LiAs₄S₆I (#162) by HSE06+D3 -> computed least direct gap 2.64 eV, computed band gap with spin-orbit coupling 2.26 eV, density 3.61 g/cm³, energy above competing phases 78 meV/atom
KZnHTe (#186) by r²SCAN+rVV10 -> bulk modulus 29 GPa
MgZn₅O₆ (#157) by r²SCAN -> volume 11.8 Å³ per atom
Pd2CuAl (Fm-3m), (110) surface by r²SCAN -> work function 4.80 eV
Sr₅N₃ (#12) by r²SCAN+rVV10 -> density 3.86 g/cm³, cohesive energy 3.69 eV/atom, states at Fermi level 0.205 per eV per atom
YGeTe₃ (#163) by r²SCAN -> formation energy -0.89 eV per atom
Ta₂Nb₃V₂B₄C₄ (#71) by r²SCAN, quasi-harmonic to first order -> mean linear thermal expansion at 300 K by r2SCAN 5.3 10⁻⁶/K, mean linear thermal expansion from 300 to 1000 K by r2SCAN 6.6 10⁻⁶/K, mean Grüneisen parameter at 300 K by r2SCAN 1.68, thermal pressure coefficient at 300 K by r2SCAN 4.75 MPa/K
FeTi₆N₄ (#63) by r²SCAN -> volume 10.8 Å³ per atom
Th₄Al₃ (#220) by r²SCAN+rVV10 -> density 8.56 g/cm³, energy above competing phases 195 meV/atom, cohesive energy 5.35 eV/atom, states at Fermi level 1.05 per eV per atom
Sc₇Pd₃₉BeSn₈Si (#44), (011) facet by r²SCAN -> surface energy 1.38 J/m²
Zr₂₅Pd₃Ge₁₂ (#162) by r²SCAN -> density 7.25 g/cm³, energy above competing phases 29 meV/atom, cohesive energy 5.81 eV/atom, states at Fermi level 0.59 per eV per atom
Ba₈V₇O₂₂ (#12) by r²SCAN+U -> energy of a vacancy of O in a face 5.31 eV
CuVS₃ (#31) by r²SCAN -> volume 21.6 Å³ per atom
KCaGd₂ScHfO₈ (#113) by HSE06 -> computed band gap 4.54 eV
Nb4Pt4In3Ga (P-43m) by PBEsol -> bulk modulus 170 GPa
LiAg₃Ti₂O₆ (#12) by vdW-DF-cx -> volume 12.1 Å³ per atom